the gas-phase dissociative ionization e⁻ + Me2NNH2 → NMe2⁺ (rearranged) + NH2 + 2 e⁻, parent molecule: 1,1-dimethylhydrazine / PBE0-D3(BJ)//ωB97X-D3(BJ) / thermodynamic threshold (T = 0 K) 8.37 eV
gas-phase dissociative electron attachment e⁻ + MnCp(CO)2(NCMe) → Mn(CO)2(NCMe) + Cp⁻, NCMe: acetonitrile / PBE0-D3(BJ)//ωB97X-D3(BJ) (remark: not checked against measurements; the double hybrid and the other functionals disagree) / thermodynamic threshold (T = 0 K) 1.86 eV
the gas-phase ion-pair formation e⁻ + YCl2(NEt2) → YCl2⁻ + NEt2⁺ (rearranged) + e⁻ / B2GP-PLYP-D3(BJ)//ωB97X-D3(BJ) (remark: not checked against measurements) / thermodynamic threshold (T = 0 K) 7.39 eV
gas-phase ion-pair formation e⁻ + LaCl2(OtBu) → LaCl2⁺ + OtBu⁻ + e⁻ / r²SCAN-D4//ωB97X-D3(BJ) (remark: not checked against measurements) / thermodynamic threshold (T = 0 K) 9.08 eV
gas-phase dissociative electron attachment e⁻ + MnCp(CO)(CNMe) → MnCp(CO)⁻ + CNMe, CNMe: methyl isocyanide / PBE0-D3(BJ)//ωB97X-D3(BJ) (remark: not checked against measurements; a ground state's spin is unsure) / thermodynamic threshold (T = 0 K) 0.54 eV
gas-phase dissociative ionization e⁻ + TaO(OH)(OtBu)2 → TaO(OtBu)2⁺ + OH + 2 e⁻ / B2GP-PLYP-D3(BJ)//ωB97X-D3(BJ) (remark: not checked against measurements) / thermodynamic threshold (T = 0 K) 12.30 eV
gas-phase dissociative ionization e⁻ + BMe3(NHMe2) → BMe2(NHMe2) + CH3⁺ + 2 e⁻ / PBE0-D3(BJ)//ωB97X-D3(BJ) (remark: not checked against measurements) / thermodynamic threshold (T = 0 K) 13.91 eV
gas-phase dissociative electron attachment e⁻ + YEt2(NH2) → YEt(NH2) + C2H5⁻ / CCSD(T)//ωB97X-D3(BJ) (remark: not checked against measurements) / thermodynamic threshold (T = 0 K) 2.99 eV
the gas-phase ion-pair formation e⁻ + Ti(CH2Ph)Cl3 → TiCl3⁻ + CH2Ph⁺ + e⁻ / PBE0-D3(BJ)//ωB97X-D3(BJ) (remark: not checked against measurements) / thermodynamic threshold (T = 0 K) 7.02 eV
gas-phase dissociative electron attachment e⁻ + AsMe2(SiMe3) → AsMe(SiMe3) + CH3⁻ / PBE0-D3(BJ)//ωB97X-D3(BJ) (remark: not checked against measurements) / thermodynamic threshold (T = 0 K) 2.70 eV
gas-phase ion-pair formation e⁻ + Sb(tBu)Cl2 → Sb(tBu)Cl⁺ + Cl⁻ + e⁻ / PBE0-D3(BJ)//ωB97X-D3(BJ) (remark: not checked against measurements) / thermodynamic threshold (T = 0 K) 7.55 eV
gas-phase dissociative ionization e⁻ + SeH(NEt2) → Se(NEt2) + H⁺ + 2 e⁻ / ωB97M-V//ωB97X-D3(BJ) (remark: not checked against measurements) / thermodynamic threshold (T = 0 K) 16.15 eV
the gas-phase dissociative ionization e⁻ + GaCl2(iPr-amd) → GaCl(iPr-amd) + Cl⁺ + 2 e⁻, iPr-amd: N,N'-diisopropylacetamidinato / B2GP-PLYP-D3(BJ)//ωB97X-D3(BJ) (remark: not checked against measurements) / thermodynamic threshold (T = 0 K) 17.45 eV
gas-phase ion-pair formation e⁻ + PtCl2(tmeda) → PtCl2⁻ + tmeda⁺ + e⁻, tmeda: tetramethylethylenediamine / ωB97M-V//ωB97X-D3(BJ) (remark: not checked against measurements) / thermodynamic threshold (T = 0 K) 6.98 eV
gas-phase dissociative ionization e⁻ + MnCp(CO)2(OH2) → Mn(CO)2(OH2) + Cp⁺ + 2 e⁻ / B2GP-PLYP-D3(BJ)//ωB97X-D3(BJ) (remark: not checked against measurements; the double hybrid and the other functionals disagree) / thermodynamic threshold (T = 0 K) 13.45 eV
the gas-phase dissociative electron attachment e⁻ + MoCl6 → MoCl5 + Cl⁻ / CCSD(T)//ωB97X-D3(BJ) (remark: not checked against measurements; some of this molecule's thresholds have a large triples correction) / thermodynamic threshold (T = 0 K) -2.25 eV
gas-phase dissociative ionization e⁻ + MnCp(CO)2(CNMe) → MnCp(CO)2⁺ + CNMe + 2 e⁻, CNMe: methyl isocyanide / r²SCAN-D4//ωB97X-D3(BJ) (remark: the double hybrid and the other functionals disagree; a ground state's spin is unsure) / thermodynamic threshold (T = 0 K) 9.47 eV
the gas-phase dissociative electron attachment e⁻ + BCl2(hfac) → BCl2⁻ + hfac, hfac: hexafluoroacetylacetonato / r²SCAN-D4//ωB97X-D3(BJ) (remark: not checked against measurements) / thermodynamic threshold (T = 0 K) 4.17 eV
gas-phase dissociative ionization e⁻ + nacnac → CH3NC(CH3)CHC(CH3)NCH2 + H⁺ + 2 e⁻, parent molecule: the neutral radical of the N,N'-dimethyl-2,4-pentanediiminato ligand / CCSD(T)//ωB97X-D3(BJ) (remark: not checked against measurements) / thermodynamic threshold (T = 0 K) 15.58 eV
gas-phase dissociative electron attachment e⁻ + PMe2Ph → PMe2 + Ph⁻ / CCSD(T)//ωB97X-D3(BJ) (remark: not checked against measurements) / thermodynamic threshold (T = 0 K) 2.50 eV
gas-phase dissociative electron attachment e⁻ + SbH(NEtMe)2 → SbH(NEtMe)⁻ + NEtMe / PBE0-D3(BJ)//ωB97X-D3(BJ) (remark: not checked against measurements) / thermodynamic threshold (T = 0 K) 0.92 eV
gas-phase dissociative electron attachment e⁻ + Cr(CO)4(SMe2) → Cr(CO)3(SMe2)⁻ + CO / PBE0-D3(BJ)//ωB97X-D3(BJ) (remark: not checked against measurements; the double hybrid and the other functionals disagree) / thermodynamic threshold (T = 0 K) 0.74 eV
the gas-phase dissociative electron attachment e⁻ + BH2(NiPr2) → BH2⁻ + NiPr2 / PBE0-D3(BJ)//ωB97X-D3(BJ) (remark: not checked against measurements; a ground state's spin is unsure) / thermodynamic threshold (T = 0 K) 5.03 eV
gas-phase dissociative ionization e⁻ + Pt(MeCp)Me2(NH2) → Pt(MeCp)Me(NH2) + CH3⁺ + 2 e⁻ / PBE0-D3(BJ)//ωB97X-D3(BJ) (remark: not checked against measurements) / thermodynamic threshold (T = 0 K) 11.82 eV
gas-phase ion-pair formation e⁻ + PMe2(OiPr) → PMe(OiPr)⁺ + CH3⁻ + e⁻ / ωB97M-V//ωB97X-D3(BJ) (remark: not checked against measurements) / thermodynamic threshold (T = 0 K) 9.80 eV
the gas-phase ion-pair formation e⁻ + TiCl2(NMe2)2 → TiCl2(NMe2)⁻ + NMe2⁺ (rearranged) + e⁻ / PBE0-D3(BJ)//ωB97X-D3(BJ) (remark: not checked against measurements) / thermodynamic threshold (T = 0 K) 7.77 eV
gas-phase dissociative ionization e⁻ + Ru(MeCp)H → RuH⁺ + MeCp + 2 e⁻ / CCSD(T)//ωB97X-D3(BJ) (remark: not checked against measurements; a large triples correction; a ground state's spin is unsure) / thermodynamic threshold (T = 0 K) 12.26 eV
gas-phase dissociative electron attachment e⁻ + YCp2H → YCpH + Cp⁻ / B2GP-PLYP-D3(BJ)//ωB97X-D3(BJ) (remark: not checked against measurements) / thermodynamic threshold (T = 0 K) 2.94 eV
gas-phase ion-pair formation e⁻ + Sc(OH)(OEt)2 → Sc(OEt)2⁺ + OH⁻ + e⁻ / r²SCAN-D4//ωB97X-D3(BJ) (remark: not checked against measurements) / thermodynamic threshold (T = 0 K) 9.15 eV
gas-phase ion-pair formation e⁻ + MnCp(CO)(NH3) → MnCp(CO)⁻ + NH3⁺ + e⁻ / B2GP-PLYP-D3(BJ)//ωB97X-D3(BJ) (remark: not checked against measurements; a ground state's spin is unsure; spin-contaminated) / thermodynamic threshold (T = 0 K) 10.05 eV
dissociative ionization of gaseous Fe(CO)4(PF3) by electron impact to give Fe(CO)3(PF3) + CO⁺ + 2 e⁻ / ωB97M-V//ωB97X-D3(BJ) (remark: not checked against measurements; the double hybrid and the other functionals disagree; a ground state's spin is unsure) / thermodynamic threshold (T = 0 K) 15.60 eV
the gas-phase dissociative electron attachment e⁻ + Te(NH2)(NHtBu) → Te(NH2)⁻ + NHtBu / PBE0-D3(BJ)//ωB97X-D3(BJ) (remark: not checked against measurements) / thermodynamic threshold (T = 0 K) 0.57 eV